rev-vdW-DF2 predicts that cyclo[C(C(CH)(CH₃))CCHC(CH₃)(O)CHCH](ads) + O(ads) → cyclo[C(C(C)(CH₃))CCHC(CH₃)(O)CHCH](ads) + OH(ads) on Ru(10-11) (remark: not checked against measurements) has a surface reaction energy ΔE, each adsorbate in its own cell of 0.40 eV. rev-vdW-DF2 predicts that the reaction Mo(C2H5)Cp2Cl* + H* → MoCp2Cl* + C2H6* on Mo(110) (remark: this method puts whole depositions too far uphill) has a surface reaction energy ΔE, each adsorbate in its own cell of 0.15 eV.